Simulation summary

compound & space group & functional & result \\
\hline
C$_{4}$H$_{6}$O$_{3}$ & P2$_{1}$/c & r2SCAN+rVV10 & electron density of states mass 3.0 m_e; effective density of conduction states at 300 K 1.3e+20 per cm³; distance to the next conduction band 0.19 eV; hole mass 9.1 m_e; hole density of states mass 11 m_e; effective density of valence states at 300 K 9.2e+20 per cm³ \\
Ba$_{3}$Fe$_{2}$Sn$_{7}$ & Cmmm & r2SCAN meta-GGA & states at the Fermi level 0.55 per eV per atom \\
FeCmTeO$_{6}$ & P-31c & r2SCAN+U & mean electron effective mass 2.40 electron masses \\
Sc4NiZnGa2 & R-3m & r2SCAN meta-GGA & nearest neighbours (Sc–Ni) 2.74 Å; nearest neighbours (Sc–Ga) 2.81 Å; nearest neighbours (Sc–Zn) 2.89 Å \\